Calculated properties

r2SCAN-D4//ωB97X-D3(BJ) gives the gas-phase dissociation SiHEt2 → SiHEt + C2H5 (remark: not checked against measurements) a 0 K bond dissociation energy of 2.61 eV.
r2SCAN+rVV10 gives HCl/GaN(101̄0) (3.0 molecules nm⁻² adsorbed on the clean surface) (0.99 nm² surface cell) a mean QTAIM (Bader) atomic charge in the starting surface, surface N subsequently bonded to 1 added H of -1.59 e, a mean QTAIM (Bader) atomic charge of surface N in the modified surface, 1 added H attached of -1.50 e, an initial mean bond distance to back-bonded Ga neighbours, intact bonds, for surface N that takes up 1 added H of 1.858 Å and a final mean length of surviving N–Ga back bonds at surface N coordinated by 1 added H of 1.938 Å.